MgPd$_4$Sb (C2/m), Sb$_{Pd}^{0}$ defect (next to 3 Mg, 7 Pd and 2 Sb), 36-atom cell, from the pure elements / TM (remark: doubtful: it includes the strain energy of another functional's geometry) / formation energy: 0.31 eV
GaAl6PAs6 (R3m), neutral As-on-Al antisite (site 3 of 6), 42-atom cell, from the pure elements / DFT-LDA (remark: doubtful: it includes the strain energy of another functional's geometry) / formation energy: 2.33 eV
AsCuPd$_5$ (P4/mmm), V$_{Pd}^{0}$ defect (11-fold site), 28-atom cell, from the pure elements / r²SCAN-L (remark: doubtful: it includes the strain energy of another functional's geometry) / formation energy: 0.86 eV
Sr3Pd3Si (P-1), neutral Pd vacancy (next to 2 Pd), 28-atom cell, from the pure elements / r²SCAN+D3(BJ)-ATM / formation energy: 1.42 eV
MoS$_3$SeTa (R3m), Se$_{S}^{0}$ defect (site 2 of 3), 24-atom cell, from the pure elements / HSE06+D3(BJ) (remark: doubtful: it includes the strain energy of another functional's geometry) / formation energy: 0.43 eV
Ca$_3$Pt$_7$Zn$_2$ (C2/m), V$_{Zn}^{0}$ defect, 36-atom cell, from the pure elements / r²SCAN+SOC (remark: doubtful: it includes the strain energy of another functional's geometry) / formation energy: 1.58 eV
In4Al3P7 (R3m), neutral Al vacancy (site 2 of 3), 42-atom cell, from the pure elements / r²SCAN+D4 (remark: doubtful: a label or description may not fit the structure that was computed) / formation energy: 4.75 eV
AlGa$_4$In$_3$Sb$_8$ (Pm), Ga$_{In}^{0}$ defect (site 2 of 3), 32-atom cell, from the pure elements / r²SCAN / formation energy: -0.01 eV